Calculated properties

Compound  Space group  Case  Functional  Remark  Result
BaCa2Mg  P4mm  (110) surface, 11.6 Å film  r2SCAN+SOC  doubtful  near-Fermi-level density of states (DOS, window half-width ≈ 0.2 eV) 1.278 states/eV per atom
orange HgI2  I4_1/amd  sheet, N = 2 layers  rVV10  -  energy of cleavage 0.36 J/m2
monoclinic MgSnSi2O6(001)  C2/c  5.1-Å-thick slab  HSE06  -  theoretical VBM–CBM gap 5.48 eV
Au8Ag3Al2  Cmmm  (010) surface, 7.5 Å film  HSE06  -  near-Fermi-level density of states (DOS, window half-width ≈ 0.2 eV) 0.205 states/eV per atom
PdAu6In2  C2/m  (001) surface, 8.0 Å film  LDA  doubtful: it includes the strain energy of another functional's geometry  surface formation energy 1.53 J/m2
monoclinic Sr4AsPClBr  P2/m  -  PET-OMAD-S (machine-learned potential)  -  transverse acoustic velocity vT in polycrystalline form 2.206 km s⁻¹; Debye temperature derived from elastic moduli 233.2 K
tetragonal Fe2CoPt(100)  I-4m2  7.2-Å-thick slab  HISS  -  theoretical VBM–CBM gap 0.00 eV
orthorhombic Sr2Mn2O5  Pbam  substitutional lead on the manganese site (PbMn), 1 of 8 replaced  r2SCAN+rVV10  not the ground state  total spin moment ms of the cell 27 μ_B; maximum local spin moment 3.327 μ_B